Formula & System & Functional & Remark & Vertical transition energy for radiative electron capture, initial charge state +3 [eV] & Vertical absorption energy for exciting an electron from the defect at charge +2 to the conduction band [eV] & Vertical luminescence energy for valence-band hole capture, initial defect charge +2 [eV] & E_abs for hole photoemission to the valence band from q = +3 (vertical) [eV] \\
\hline
α-quartz SiO2 & Si_i defect, μ_tot(q = +3) = 1 μB, μ_tot(q = +2) = 0 μB & HISS & one charge is never the lowest (negative U); an unsure charge correction; such values missed their lab check & 4.98 & 8.84 & 0.13 & 3.99 \\